TaSi2C3 (P3m1) was studied in PBEsol, where its cell volume per atom equals 11.6 Å^3/atom.